{"compound": "AlY2S", "space_group": "No. 63", "method": "r2SCAN", "width of the photon-energy range with hyperbolic dispersion [eV]": 0.00, "interband ε_2 averaged over 800–2500 nm": 29}
{"compound": "InPd6Sb2", "space_group": "No. 189", "method": "r2SCAN", "width of the photon-energy range with hyperbolic dispersion [eV]": 0.00, "interband ε_2 averaged over 800–2500 nm": 46}
{"compound": "RuCoCaAs2", "space_group": "No. 119", "method": "r2SCAN", "width of the photon-energy range with hyperbolic dispersion [eV]": 0.00, "interband ε_2 averaged over 800–2500 nm": 24}
{"compound": "Sn2In6Mg", "space_group": "No. 164", "method": "r2SCAN", "width of the photon-energy range with hyperbolic dispersion [eV]": 0.00, "interband ε_2 averaged over 800–2500 nm": 114}